Simulation summary

According to vdW-DF, Bi at the Ge position in copper germanium selenide (space group P31m, no. 157) (sublattice concentration 1/6) has a density of states within about 0.4 eV of the Fermi energy of 0.403 states/eV per atom. According to PBEsol, MgNbIrNi (space group F4̄3m, no. 216) has a density of states within about 0.4 eV of the Fermi energy of 0.856 states/eV per atom.